| Compound | Space group | System | Functional | Remark | in-plane migration barrier, (001) plane [eV] | E_saddle,max (solute hops) − E_min (solute–vacancy pair) [eV] |
|---|---|---|---|---|---|---|
| Ti2AlN | P63/mmc | Mo migration by the vacancy mechanism, on Al's site, paired with a vacancy of Al | RPBE on r2SCAN geometries | not checked against measurements; activation energies built on it missed their lab check | 0.88 | 0.88 |